Simulation summary

| compound | space group | functional | states at the Fermi level [per eV per atom] |
|---|---|---|---|
| Ta4Nb5Pt2 | C2/m | r²SCAN | 0.68 |
| Pr₁₀C₄Br₁₅ | P-1, no. 2 | r²SCAN+rVV10 | 0.12 |
| PtAu2Zn4 | Cmmm | r²SCAN | 0.29 |
| MnBiPbO₆ | P-31c, no. 163 | r²SCAN | 0.23 |